1. SiO2 on Si0.75Ge0.25(110) coherently strained to Si, Si dangling bond (backed by three Si, a centre of the Pb family) with added F near the interface, 1.0 Å into the Si0.75Ge0.25 from interface 1: hybrid DFT (HSE06) (remark: one site in one model; the site was built around H, so may be tight; a lower structure may be missing; not checked against measurements) binding energy (positive if bound) relative to interstitial F 9.5 Å into the Si0.75Ge0.25 (Fermi level at the VBM of Si0.75Ge0.25) 2.70 eV, binding energy (positive if bound) relative to interstitial F 9.5 Å into the Si0.75Ge0.25 (Fermi level at mid-gap of Si0.75Ge0.25) 3.15 eV, binding energy (positive if bound) relative to interstitial F 9.5 Å into the Si0.75Ge0.25 (Fermi level at the CBM of Si0.75Ge0.25) 2.64 eV